Computed values

* Ir-on-Ir(111) thermal ALD (pulse order: Ir(Me-amd)(CO)2, NH3, H2), doses: 10 Pa for 2 s then 100 Pa for 10 s then 100 Pa for 10 s, with 5 s purges, Me-amd: N,N'-dimethylacetamidinate: a mean-field microkinetic model on rev-vdW-DF2 (worse than guessing on published processes) (remark: this model missed its lab check; the model has no sink for the precursor's carbon, so any that stays limits growth; by-products leave only because the model's crowding weakens their binding; unlimited, CVD-like growth from an endless supply of gas, with solid C favoured) net Ir GPC at 400 °C 180 atoms/nm²